crystal & symmetry & system & functional & result \\
\hline
Cs$_3$OCl & P6$_3$/mmc & - & DFT-HSE06 & calculated direct band gap 3.08 eV \\
Mn2AsO2(PO4) & Pnma & - & r2SCAN+U & volume 13 A^3/atom \\
NaLiZnS2 & P3m1 & - & DFT-r2SCAN & magnetic moment per atom 0.0 μ_B/atom \\
barium cobalt orthosilicate & P6$_3$ & - & HSE06+D3 & largest atomic magnetic moment 2.50 μ_B; magnetization 0.00 T; energy by which FM order is favored over the best competing order -2 meV per magnetic atom \\
BeFe$_2$ & I4/mcm & (3 2 1) slab & DFT-r2SCAN & E$_{vac}$ − E$_F$ 4.3 eV \\
V$_4$Si$_2$C & Pbam & - & DFT-r2SCAN & compression modulus 207 GPa \\
Tl$_2$GeS$_3$ & P$\bar{1}$ & - & DFT-HSE06 & calculated direct band gap 2.43 eV \\
antifluorite rubidium(I) oxide & - & - & the relaxation of a second structure type (r2SCAN) & E$_g$^DFT (rutile phase) 0.50 eV \\